At the r2SCAN level, Au3Ni6PdSn2 (P-3m1) shows a density of states within about 0.4 eV of the Fermi level of 0.710 states/eV per atom.
According to PBEsol+SOC, Al10Co2NbTaTi2 (I4/mmm) has a density of states within about 0.4 eV of the Fermi level of 0.785 states/eV per atom.